DFT results

theta-Al2O3 in C2/m, magnesium-vacancy pair (MgAl–VAl), charge -1, spin 3/2, on the Al site with 4 O at a mean 1.77 Å and the Al site with 6 O at a mean 1.93 Å, about Cs symmetry, nucleus: Mg with 6 O at 1.99 to 2.15 Å, part of the defect, 3.56 Å from the atom with the most spin
functional: DD-PBE0 on HSE06 geometries
remark: the ground state is unsure
C_Q(²⁵Mg): -4.69 MHz
N↑ − N↓ in the atom's Voronoi cell: 0.000 electrons

reactant complex of the gas-phase abstraction MoH2(EtCp)2 + O → MoH(EtCp)2 + OH, 2S+1 = 3
functional: r2SCAN-D4//ωB97X-D3(BJ)
remark: not checked against measurements
ΔH(298 K) relative to separated reactants: -173.8 kJ/mol

isolated slab with 8 metal-atom layers built from bulk ferroelectric Pca21 Hf0.5Zr0.5O2 in the (101) orientation, polar axis [001], Hf planes alternating with Zr planes, O → 2 F substitution at a coverage of 3 per 37 Å² on each surface
functional: r2SCAN on r2SCAN+rVV10 geometries
remark: not checked against measurements; includes the effect of the field from its faces' net charge; it may have no barrier to the lower form; only metastable
surface excess energy per unit area, averaged over the top and bottom surfaces and referenced to the crystal and free HF and H2O at 0 K: -1.018 J m⁻²
ΔE vs. bulk m-phase (P21/c) and free HF and H2O at 0 K: -237.6 meV per cation

4H-SiC in P6_3mc, calcium incorporated on the silicon sublattice (CaSi), 4H polytype, charge +1, spin 3/2, on the quasi-cubic site of Si, about Cs symmetry, nucleus: Si with 4 C at 1.83 to 1.89 Å, 3.85 Å from the atom with the most spin, mean of 4 alike
functional: hybrid DFT (HSE06)
remark: a state with opposed spins is lower; the ground state is unsure; the isotropic part lacks core polarization
Si-29 contact hyperfine constant: 7.63 MHz
anisotropic HF interaction constant b for ²⁹Si (defined by A∥ = a + 2b): -0.20 MHz